Rh2O3 (space group Pbcn) (carriers: holes) was studied in HSE06 with spin-orbit coupling where it matters, at 300 K, where its density-of-states mass of the holes in HSE06 equals 7.44 mₑ.

trigonal MoAs₂Te₂ (space group P3m1) was studied in HSE06 with spin-orbit coupling where it matters, at 300 K, where its density-of-states mass of the holes in HSE06 equals 1.53 mₑ.

Within HSE06 with spin-orbit coupling where it matters, at 300 K, CaHfS3 (space group Pnma) (carriers: holes) is found to have a density-of-states mass of the holes in HSE06 of 0.51 mₑ.

Within HSE06 with spin-orbit coupling where it matters, at 300 K, triclinic Be₂(NH₃)B₂N₂F₄ (space group P1) (carriers: holes) is found to have a density-of-states mass of the holes in HSE06 of 2.60 mₑ.

Within HSE06 with spin-orbit coupling where it matters, at 300 K, monoclinic Cu₂Ga₂SeS₃ (space group C2) is found to have a density-of-states mass of the holes in HSE06 of 0.77 mₑ.

Within HSE06 hybrid DFT, tetragonal perovskite TiSnO₃ (space group P4mm) is found to have a density-of-states mass of the holes in HSE06 of 0.99 mₑ, a complexity factor of the holes in HSE06 of 2.5, a hole mass in HSE06, in the lightest direction of 0.42 mₑ, a hole mass in HSE06, in the heaviest direction of 1.18 mₑ, an assured complexity factor of the holes in HSE06 of 2.5 and an assured density-of-states mass of the holes in HSE06 of 0.99 mₑ.

Within HSE06 with spin-orbit coupling where it matters, at 300 K, cubic dysprosium stannate (space group Fd-3m) (remark: without spin-orbit coupling) is found to have a density-of-states mass of the holes in HSE06 of 4.24 mₑ.

Within HSE06 with spin-orbit coupling where it matters, at 300 K, rhombohedral LiTaO₂ (space group R3m) is found to have a density-of-states mass of the holes in HSE06 of 0.68 mₑ.

monoclinic CuO (space group C2/c) was studied in HSE06 hybrid DFT (remark: without spin-orbit coupling), where its density-of-states mass of the holes in HSE06 equals 1.49 mₑ, its complexity factor of the holes in HSE06 equals 1.2, its hole mass in HSE06, in the lightest direction equals 0.76 mₑ, its hole mass in HSE06, in the heaviest direction equals 3.37 mₑ, its least vertical distance from the holes' band to the next, near its edge, in HSE06 equals 1.42 eV and its assured complexity factor of the holes in HSE06 equals 1.2.

rhombohedral Li₆Mg₂SnS₆ (space group R-3) was studied in HSE06 with spin-orbit coupling where it matters, at 300 K, where its density-of-states mass of the holes in HSE06 equals 5.28 mₑ.

ZnIn2GeN4 (space group I-4) (carriers: holes) was studied in HSE06 with spin-orbit coupling where it matters, at 300 K, where its density-of-states mass of the holes in HSE06 equals 1.77 mₑ.

Within HSE06 with spin-orbit coupling where it matters, at 300 K, rhombohedral WAs₂Te₂ (space group R3m) is found to have a density-of-states mass of the holes in HSE06 of 0.86 mₑ.

hexagonal ZnIn2S4 (space group P-3m1) was studied in HSE06 hybrid DFT, where its density-of-states mass of the holes in HSE06 equals 6.91 mₑ, its density-of-states mass of the electrons in HSE06 equals 0.28 mₑ, its complexity factor of the holes in HSE06 equals 2.9, its hole mass in HSE06, in the lightest direction equals 2.31 mₑ, its least vertical distance from the holes' band to the next, near its edge, in HSE06 equals 0.04 eV and its assured complexity factor of the holes in HSE06 equals 0.8.

Within HSE06 with spin-orbit coupling where it matters, at 300 K, InBO2 (space group R3c) (carriers: holes) is found to have a density-of-states mass of the holes in HSE06 of 0.70 mₑ.

Within HSE06 with spin-orbit coupling where it matters, at 300 K, rhombohedral Ag₃HgVO₄ (space group R3m) is found to have a density-of-states mass of the holes in HSE06 of 6.20 mₑ.

Within HSE06 with spin-orbit coupling where it matters, at 300 K, monoclinic ordered Ge₀.₇₅Si₀.₂₅S₂ (space group C2) (carriers: holes) is found to have a density-of-states mass of the holes in HSE06 of 1.73 mₑ.

Within HSE06 with spin-orbit coupling where it matters, at 300 K, Hg3V2O6 (space group P21/c) is found to have a density-of-states mass of the holes in HSE06 of 1.04 mₑ.

Within HSE06 with spin-orbit coupling where it matters, at 300 K, monoclinic GeSi₂As₃ (space group C2/m) is found to have a density-of-states mass of the holes in HSE06 of 1.63 mₑ.

Within HSE06 with spin-orbit coupling where it matters, at 300 K, rhombohedral CdGe₂I₆ (space group R-3) (carriers: holes) is found to have a density-of-states mass of the holes in HSE06 of 6.04 mₑ.

rhombohedral Si₃BC₃P (space group R3m) was studied in HSE06 with spin-orbit coupling where it matters, at 300 K, where its density-of-states mass of the holes in HSE06 equals 1.29 mₑ.

Within HSE06 with spin-orbit coupling where it matters, at 300 K, rhombohedral germanium selenide (space group R-3m) (carriers: holes) is found to have a density-of-states mass of the holes in HSE06 of 0.98 mₑ.

Within HSE06 with spin-orbit coupling where it matters, at 300 K, orthorhombic Ba₄Sr₄PbFe₄Hf₂O₁₆Br₆ (space group Pmna) (remark: without spin-orbit coupling) is found to have a density-of-states mass of the holes in HSE06 of 0.61 mₑ.

orthorhombic Mn₃CrO₄ (space group Cmmm) (carriers: holes) was studied in HSE06 with spin-orbit coupling where it matters, at 300 K (remark: without spin-orbit coupling), where its density-of-states mass of the holes in HSE06 equals 5.16 mₑ.

Within HSE06 with spin-orbit coupling where it matters, at 300 K, monoclinic K₄AgPO₄ (space group P2₁/m) (carriers: holes) is found to have a density-of-states mass of the holes in HSE06 of 1.45 mₑ.

Within HSE06 with spin-orbit coupling where it matters, at 300 K, monoclinic Ag₃HgPO₄ (space group C2) (carriers: holes) is found to have a density-of-states mass of the holes in HSE06 of 0.50 mₑ.

monoclinic ordered ZrSe₁.₅S₁.₅ (space group Pm) was studied in HSE06 with spin-orbit coupling where it matters, at 300 K, where its density-of-states mass of the holes in HSE06 equals 0.91 mₑ.

Within HSE06 with spin-orbit coupling where it matters, at 300 K, rhombohedral tin telluride (space group R3m) is found to have a density-of-states mass of the holes in HSE06 of 0.18 mₑ.

tetragonal TiSn₂O₄ (space group P4₂/mbc) (carriers: holes) was studied in HSE06 with spin-orbit coupling where it matters, at 300 K, where its density-of-states mass of the holes in HSE06 equals 3.03 mₑ.

monoclinic GeSeS (space group P2₁/c) (carriers: holes) was studied in HSE06 with spin-orbit coupling where it matters, at 300 K, where its density-of-states mass of the holes in HSE06 equals 1.86 mₑ.

trigonal cadmium perrhenate (space group P-3m1) (carriers: holes) was studied in HSE06 with spin-orbit coupling where it matters, at 300 K, where its density-of-states mass of the holes in HSE06 equals 13.47 mₑ.

Within HSE06 with spin-orbit coupling where it matters, at 300 K, 24R-silicon carbide is found to have a density-of-states mass of the holes in HSE06 of 2.08 mₑ.

Within HSE06 with spin-orbit coupling where it matters, at 300 K, orthorhombic Sr₃AgHClF₃ (space group Imm2) is found to have a density-of-states mass of the holes in HSE06 of 1.31 mₑ.